Crystal  Symmetry  Method  Frequency of the lowest Γ-point optical mode (negative values denote imaginary frequencies) [1/cm]
Mg2CuPAs  P3m1  PBE  109.7